First-principles data

We ran RPA@r²SCAN on trigonal Hf2Ti2O in P-3m1 and found that its enthalpy of formation is -1.0 eV/atom. When tetragonal Al4P3As in P-4m2 (-1% isotropic strain within the (001) plane) is calculated with r2SCAN, the strain energy E_s is 1.822 meV per atom and the mean in-plane normal stress in the tension-positive convention is -1.394 GPa. When tetragonal Ti2Mo2N3 in I4/mmm is calculated with HSE06, the theoretical band-gap energy is 0.0 eV. When tetragonal BeLiVO4 in I-4 is calculated with SevenNet-l3i5 (machine-learned potential) (remark: without LO-TO splitting), the ω_max(Γ) is 823 1/cm.